At the rev-vdW-DF2 on r²SCAN+rVV10 geometries level, the reaction Ga-O + HF → Ga-F + H-O of one molecule with one Ga-O bond in Ga₂O₃ in non-crystalline form (one scissile bond of 1.79 Å selected for a low-lying transition state, with 4 O around the target Ga and 2 Ga around the leaving O, whose other bond is at 103° to it) (remark: the same calculation in r2SCAN+rVV10 missed its lab check on reaction energies; a learned potential made the glass; other bonds change too; the search is unsure in glasses with a metal; the molecule falls apart with next to no barrier; the attacked bond doesn't fully break) shows a reaction energy relative to the gas-phase molecule and the pristine glass (negative = exothermic) of -1.29 eV. At the optB88-vdW//rev-vdW-DF2 level, I loss from SiH₂I₂* to give SiH₂I* and I* on the Si-terminated (101̄2) facet of TaSi₂ already carrying 11.8 Si adatoms per nm² (1.53 nm² surface supercell) (remark: not checked against measurements) shows a ΔE of reaction with adsorbates at infinite separation of -1.16 eV. At the rev-vdW-DF2//r²SCAN+rVV10 level, the reaction H(g) + H* → H2(g) (abstraction by a radical) at a surface Si atom at a step's edge on H-covered Si(001)-2×1 with unrebonded SB steps (4.73 nm² cell) (remark: not checked against measurements) shows an overall reaction energy, from separated reactants to separated products of -1.30 eV. At the rev-vdW-DF2 level, the reaction ZrF* + H* → Zr* + HF* on Al-terminated D023-ZrAl3(110) (remark: this method puts whole depositions too far uphill) shows a ΔE of reaction with adsorbates at infinite separation of 2.58 eV. According to optB88-vdW//rev-vdW-DF2, Hf(NH)Cl* → HfCl* + NH* on Hf/N-terminated HfN(100) (remark: this method puts whole depositions too far uphill) has a ΔE of reaction with adsorbates at infinite separation of 2.32 eV. At the rev-vdW-DF2 on r²SCAN+rVV10 geometries level, the reaction In-O + H2S → In-SH + H-O of one molecule with one In-O bond in In₂O₃ in non-crystalline form (lowest identified by screening such bonds) (remark: the same calculation in r2SCAN+rVV10 missed its lab check on reaction energies; a learned potential made the glass; the search is unsure in glasses with a metal; includes a lasting rearrangement of the glass) shows a reaction energy relative to the gas-phase molecule and the pristine glass (negative = exothermic) of 1.13 eV. At the rev-vdW-DF2//r²SCAN+rVV10 level, the reaction O-H* + O-SiH3* → (O)2SiH2* + H2 (later ligand exchange; following O-H* + SiH3(NiPr2) → O-SiH3* + HNiPr2; the grafted Si is bonded to one O of the surface) on low-cristobalite SiO₂(101) carrying 4.9 single (Q³) SiOH groups per 100 Å² (1.63 nm² surface cell) (remark: not checked against measurements) shows a reaction energy ΔE with the products at infinite separation of -0.65 eV, a reaction energy to the bound products, pre-desorption of -0.70 eV and a ΔE_des (gaseous product) of 0.06 eV. According to RPBE//rev-vdW-DF2, the reaction cyclo[C(CHCH₂)CHCHCHCH]* → cyclo[C(CHCH)CHCHCHCH]* + H* on Ni/Si-terminated NiSi(010) (axes b < a < c) (remark: not checked against measurements) has a ΔE of reaction with adsorbates at infinite separation of 0.68 eV. According to RPBE//rev-vdW-DF2, the reaction N2H4* → 2 NH2* on Ir(211) precovered with 1.6 hfac per nm² (1.82 nm² cell, hfac: hexafluoroacetylacetonate) (remark: not checked against measurements) has a ΔE of reaction with adsorbates at infinite separation of -1.85 eV. At the RPBE//rev-vdW-DF2 level, the reaction OCCHCO* → CHCO* + CO* on Rh(100) (remark: not checked against measurements) shows a ΔE of reaction with adsorbates at infinite separation of -1.18 eV. At the RPBE//rev-vdW-DF2 level, the elementary step SiH₄* → SiH₃* + H* on δ-phase Ni₂Si(100) in the b < a < c axis setting (Ni termination) with Si pre-adsorbed at 13.4 per nm² (1.05 nm² surface supercell) (remark: not checked against measurements; the surface itself rearranges) shows a ΔE of reaction with adsorbates at infinite separation of -1.34 eV. At the r²SCAN+rVV10//rev-vdW-DF2 level, the dissociation of adsorbed cyclo[C(CH₂CH₃)(SiCl)CHCHCHCH] into adsorbed EtCp and SiCl on the Co/Si-terminated (110) surface of CoSi₂ (remark: not checked against measurements) shows a ΔE of reaction with adsorbates at infinite separation of -0.60 eV.